DFT results

## BaMnP2Se8 [#147]
EV93 results
remark: doubtful: the gap is so narrow that the bands may be inverted
hole effective mass (harmonic mean over directions): 0.938 mₑ